{"compound": "potassium copper scandium telluride (KCuScTe3)", "space_group": "No. 63", "system": "(011) face", "method": "DFT (r2SCAN)", "remark": "perhaps lowered by a distortion", "surface formation energy [J m⁻²]": 0.3}